When a vacancy–O defect pair (V(Al)–O(i)) in Al3Sc (scandium trialuminide) (Pm-3m) (in a hole beside the vacant site) is calculated with LAK + defect scattering theory (remark: not checked against measurements), the dρ_0/dc (c → 0) is 19.8 μΩ cm per at.%.
When a vacancy–N defect pair (V(Al)–N(i)) in CaAl2 (Fd-3m) (in a hole beside the vacant site) is calculated with r²SCAN + defect scattering theory (remark: not checked against measurements; another form may be the real one; another form has nearly the same energy), the dρ_0/dc (c → 0) is 27.7 μΩ cm per at.%.